| Compound | Space group | Method | Result |
|---|---|---|---|
| La₃Mg₂Sb₃O₁₄ | R3̄m | r²SCAN | Pugh ratio (K/G) 1.79; longitudinal elastic wave velocity (vl) 6.78 km s⁻¹; speed of sound (transverse waves) 3.84 km s⁻¹; mean sound speed 4.27 km s⁻¹; Debye characteristic temperature 539 K; glass limit of κ_lat 1.4 W/m-K |
| La₂MgIr₄Ga₃ | P4̄m2 | r²SCAN | enthalpy of formation -0.77 eV per atom |